| Formula | Functional | Remark | Log10 of the forward rate constant in s⁻¹ (200 °C) | Log10 of the forward rate constant in s⁻¹ (300 °C) | Log10 of the forward rate constant in s⁻¹ (400 °C) | Log10 of the backward rate constant in s⁻¹ (300 °C, per site at unit coverages) | Log10 of the reaction probability per collision from the gas (300 °C) |
|---|---|---|---|---|---|---|---|
| CH₃CHO(a) → CH₃CO(a) + H(a) on the Al-terminated (100) face of RuAl | harmonic transition-state theory on r2SCAN+rVV10//rev-vdW-DF2 | the same calculation in rev-vdW-DF2 missed its lab check on barriers | 6.4 | 7.6 | 8.4 | 9.7 | 0.0 |